Simulation summary

Compound; Space group; System; Functional; Remark; ω_max(Γ) [cm⁻¹]; experiment
orthorhombic ordered Ta0.5Nb0.5N; Pmc21, No. 26; -; GGA-PBEsol; without LO-TO splitting; 629; -
tetragonal BeCu2Cl4; I-42m, No. 121; -; HSE03; without LO-TO splitting; 537; -
rhombohedral SrBi2HfO6; R3, No. 146; external pressure of 4 GPa; GGA-PBEsol; without LO-TO splitting; 634; -
monoclinic KSnFI2; P21/m, No. 11; biaxially strained by -3% in the (001) plane; SevenNet-l3i5+D3(BJ) (machine-learned potential); without LO-TO splitting; 329; -
Zr2Pt3Al; R-3m; -; MACE-MPA-0 (machine-learned potential); without LO-TO splitting; 327; -
monoclinic SrPb5Te6; C2/m, No. 12; +4.5% (010) biaxial strain, out-of-plane dimension fixed; GGA-PBEsol; without LO-TO splitting; 106; -
tetragonal MnRuAl; P4/nmm, No. 129; -; HSE; without LO-TO splitting; 390; -
Heusler TiCo2Al; Fm-3m; +2.4% biaxial strain in the (001) plane; SevenNet-0 (machine-learned potential); without LO-TO splitting; 243; -
orthorhombic ordered Mg0.5Zn0.5O; Pmc21, No. 26; -; GGA-PBEsol; without LO-TO splitting; 545; -
β-SnTe; -; uniaxial [001] strain of -1.5%; LDA; without LO-TO splitting; 51; unstrained SnTe (rock salt, Fm-3m): zone-centre TO phonon = 3.2 meV, or 25.8 cm⁻¹ (4 K)
antiperovskite Ti3AlC; -; uniaxially strained by +2.25% along [110], zero transverse strain; HSEsol; without LO-TO splitting; 733; -
monoclinic In2TeS4; C2/m, No. 12; biaxially strained by -0.75% in the (001) plane; r2SCAN+D3(BJ); without LO-TO splitting; 355; -